DFT results

Sc2RuSn, thin (110)-oriented layer, about 9 Å thick (on the ordered crystal's own axes), with Rh for the outermost Ru / r2SCAN / work function Φ: 3.90 eV
TaVWSi6 (110) (space group No. 42), 7.9 Å film / LDA / work function Φ: 4.96 eV
CrAl8 (001) (space group No. 139), 3.9 Å film / r2SCAN / work function Φ: 4.50 eV
Ba2PtCu (space group R3m), (11-20) surface, 8.9 Å film / LDA / work function Φ: 2.82 eV
Au3Cu (110) (space group No. 47), 8.1 Å film / vdW-DF-cx / work function Φ: 5.00 eV
CaPd4P2 (001) (space group No. 136), 5.5 Å film / r2SCAN+D3(BJ) / work function Φ: 3.96 eV
Mg7In2Ga2 (space group C2/m), (100) surface, 3.4 Å film / HSE06 / work function Φ: 3.50 eV
RhPt3In, (001) film, about 8 Å thick ({110} on the underlying tetragonal axes), with Cd for the outermost In / optPBE-vdW / work function Φ: 5.25 eV
Be6NiZn (11-20) (space group No. 166), 9.2 Å film / r2SCAN+rVV10 / work function Φ: 5.12 eV
Pt4AuSn (001) (space group No. 11), 13.8 Å film / PBEsol / work function Φ: 5.13 eV
NbGe, thin (001)-oriented layer, about 10 Å thick, with Ta for the outermost Nb / HSE06 / work function Φ: 4.16 eV
ScZrTi2P2 (space group I4mm), (100) surface, 3.7 Å film / HSE06 / work function Φ: 3.56 eV
VNi2Ge (010) (space group No. 11), 3.8 Å film / PBEsol / work function Φ: 4.66 eV
CoPtNi2 (space group I4/mmm), (100) surface, 3.6 Å film / PBEsol+SOC / work function Φ: 5.17 eV
Sr2Ga3 (001) (space group No. 63), 10.8 Å film / r2SCAN+D3(BJ) / work function Φ: 3.23 eV
CaCu2Ge (10-10) (space group No. 194), 3.6 Å film / HSEsol (remark: doubtful) / work function Φ: 3.21 eV